First-principles data

Task: estimate the r2SCAN with HSE06 band edges result for In_i in CuAu-ordered CuInS2 (remark: further charges may be stable).
Answer: N_unpaired (q = +3) 0.00, N_unpaired (q = +2) 1 and N_unpaired (q = +1) 0.00

Q: What does r2SCAN with HSE06 band edges give for V_Si in La2Ti2SiO9 in C2/m?
A: The N_unpaired (q = -2) is 0.00 and the N_unpaired (q = -4) is 0.00.

Task: estimate the r2SCAN with HSE06 band edges result for O_F in RbZnBe3F9 in P-6c2 (site 6k at 0.42 0.28 0.25).
Answer: N_unpaired (q = +1) 0.00, N_unpaired (q = 0) 1 and N_unpaired (q = -1) 0.00

Task: estimate the r2SCAN with HSE06 band edges result for Ba_Mg in BaMgO2 in Cmcm.
Answer: N_unpaired (q = +1) 1 and N_unpaired (q = 0) 0.00

Task: estimate the r2SCAN with HSE06 band edges result for S_i in ordered Cd0.25Zn0.75S in P-43m.
Answer: N_unpaired (q = +2) 0.00, N_unpaired (q = +1) 1 and N_unpaired (q = 0) 0.00

Task: estimate the r2SCAN with HSE06 band edges result for Co_Zr in Mg4ZrN4 in P-1.
Answer: N_unpaired (q = +3) 2, N_unpaired (q = +2) 1, N_unpaired (q = +1) 0.00, N_unpaired (q = 0) 5 and N_unpaired (q = -1) 4

Task: estimate the r2SCAN+rVV10 with HSE06 band edges result for Eu on W's site in WMoSe4 in Cmm2.
Answer: N_unpaired (q = 0) 5, N_unpaired (q = -1) 6, N_unpaired (q = -2) 7 and N_unpaired (q = -3) 8

Task: estimate the r2SCAN with HSE06 band edges result for N_O in Sr3P6O6N8 in P-3.
Answer: N_unpaired (q = +1) 2, N_unpaired (q = 0) 1 and N_unpaired (q = -1) 0.00

Q: What does r2SCAN with HSE06 band edges give for Zn_Ga in CuMg2GaS4 in I-42m (remark: further charges may be stable)?
A: The N_unpaired (q = 0) is 1 and the N_unpaired (q = -1) is 0.00.

Task: estimate the r2SCAN with HSE06 band edges result for N_S in CaZnOS in P63mc.
Answer: N_unpaired (q = 0) 1 and N_unpaired (q = -1) 0.00

Task: estimate the r2SCAN with HSE06 band edges result for C_i in bixbyite Dy2O3.
Answer: N_unpaired (q = +4) 0.00, N_unpaired (q = +3) 1, N_unpaired (q = +2) 0.00, N_unpaired (q = +1) 1, N_unpaired (q = 0) 2 and N_unpaired (q = -1) 1

Task: estimate the r2SCAN with HSE06 band edges result for Mg_Y in Y3ONS2 in C2/m (site 4i at 0.2 0 0.67) (remark: further charges may be stable).
Answer: N_unpaired (q = 0) 1 and N_unpaired (q = -1) 0.00

Q: What does r2SCAN with HSE06 band edges give for Si vacancy in CaMg3SiN4 in I41/a (remark: further charges may be stable)?
A: The N_unpaired (q = +4) is 0.00, the N_unpaired (q = +3) is 1, the N_unpaired (q = +2) is 0.00, the N_unpaired (q = +1) is 1, the N_unpaired (q = -1) is 1 and the N_unpaired (q = -3) is 1.

Task: estimate the r2SCAN with HSE06 band edges result for V_Zr in BaZrN2 in P4/nmm (remark: further charges may be stable).
Answer: N_unpaired (q = +2) 0.00, N_unpaired (q = +1) 1, N_unpaired (q = -3) 1 and N_unpaired (q = -4) 0.00

Task: estimate the r2SCAN with HSE06 band edges result for C_i in Si.
Answer: N_unpaired (q = +1) 1, N_unpaired (q = 0) 0.00 and N_unpaired (q = -1) 1

Q: What does r2SCAN with HSE06 band edges give for Ca_La in double perovskite La2MgGeO6?
A: The N_unpaired (q = +1) is 0.00, the N_unpaired (q = 0) is 1 and the N_unpaired (q = -1) is 0.00.

Task: estimate the r2SCAN with HSE06 band edges result for Si_Ga in defect chalcopyrite ZnGa2S4 (site 2c at 0 0.5 0.25) (remark: further charges may be stable).
Answer: N_unpaired (q = +1) 0.00 and N_unpaired (q = 0) 1

Q: What does r2SCAN+rVV10 with HSE06 band edges give for Ni on Sn's site in CdSnAsP in I212121?
A: The N_unpaired (q = 0) is 2 and the N_unpaired (q = -1) is 3.

Q: What does r2SCAN with HSE06 band edges give for Bi vacancy in BiTa3O9 in P21/m (remark: By its imaginary polar vibration the perfect crystal would distort at 0 K, and these numbers are for the undistorted form)?
A: The N_unpaired (q = +1) is 2 and the N_unpaired (q = -3) is 0.00.

Task: estimate the r2SCAN with HSE06 band edges result for Rb_i in RbMoO3(IO3) in Pna21 (remark: further charges may be stable).
Answer: N_unpaired (q = +1) 0.00 and N_unpaired (q = 0) 1

Task: estimate the r2SCAN+rVV10 with HSE06 band edges result for Sn_Bi in La3Cu3Bi4 in I-43d.
Answer: N_unpaired (q = 0) 1 and N_unpaired (q = -1) 0.00

Q: What does r2SCAN+rVV10 with HSE06 band edges give for Mg_Al in defect chalcopyrite CdAl2Te4 in I-4 (site 2c at 0 0.5 0.25) (remark: further charges may be stable)?
A: The N_unpaired (q = 0) is 1 and the N_unpaired (q = -1) is 0.00.

Q: What does r2SCAN with HSE06 band edges give for Mn_Zn in ZnGeAsP in Cc (remark: further charges may be stable)?
A: The N_unpaired (q = 0) is 5.

Q: What does r2SCAN with HSE06 band edges give for interstitial Ti in PbTiO3 in C2/c (remark: further charges may be stable)?
A: The N_unpaired (q = +4) is 0.00, the N_unpaired (q = +3) is 1 and the N_unpaired (q = +2) is 2.